r2SCAN+U run on dorallcharite (TlFe₃S₂O₁₄H₆) finished: avg. spin mag. moment per Fe (own + induced) = 5 μ_B